Relaxed structures from a DFT study of the gas-phase protolysis Zr(OH)2Cl2 + H2O → Zr(OH)3Cl + HCl

They can include metastable forms and fragments. Learned potentials proposed many of the starting structures.

A free molecule (2 Cl, 2 H, 2 O and 1 Zr atoms, singlet), relaxed in ωB97X-D3(BJ):
7
pbc="F F F"
Zr 0.212 -0.181 0.299
Cl -0.432 -0.243 2.564
Cl 2.264 -1.302 0.008
O 0.415 1.626 -0.24
H 0.46 2.525 -0.565
O -1.118 -1.043 -0.744
H -1.8 -1.382 -1.322

A free molecule (1 Cl, 3 H, 3 O and 1 Zr atoms, singlet), relaxed in ωB97X-D3(BJ):
8
pbc="F F F"
Zr 0.301 -0.003 -0.086
Cl 2.587 -0.019 -0.742
O -0.246 -1.796 0.302
H -0.604 -2.662 0.487
O -0.752 0.707 -1.518
H -1.336 1.077 -2.177
O 0.11 1.092 1.473
H -0.06 1.604 2.261

The reactants' complex (2 Cl, 4 H, 3 O and 1 Zr atoms, singlet), relaxed in ωB97X-D3(BJ):
10
pbc="F F F"
Zr -0.023 0.251 -0.31
Cl -0.397 1.843 1.463
Cl 2.125 -0.733 -0.795
O -0.109 1.449 -1.781
H -0.004 2.124 -2.449
O -1.502 -0.93 -0.609
H -2.225 -1.101 -1.215
O 0.432 -1.023 1.648
H 0.386 -0.466 2.439
H 1.318 -1.413 1.608
